Simulation summary

MACE-MPA-0 (machine-learned potential) run on SrCaPbTiO6 (I-4), (001) biaxial strain, ε = -1.5% finished: strain-induced change in total energy = 4.374 meV per atom, direction-averaged in-plane stress σip (positive for tension) = -3.582 GPa
PBE run on Al2TaNbO8 (Cm), -3% biaxial strain in the (001) plane finished: strain-induced change in total energy = 17.77 meV per atom, direction-averaged in-plane stress σip (positive for tension) = -7.252 GPa
MACE-MPA-0 (machine-learned potential) run on Mn2IrPd (C2/m), (001) biaxial strain, ε = -1% finished: strain-induced change in total energy = 2.066 meV per atom, direction-averaged in-plane stress σip (positive for tension) = -2.329 GPa
PBE run on 8H-ZnS (P6_3mc), uniaxial [0001] strain of +2% finished: strain-induced change in total energy = 2.727 meV per atom, uniaxial normal stress (compression negative) = 2.287 GPa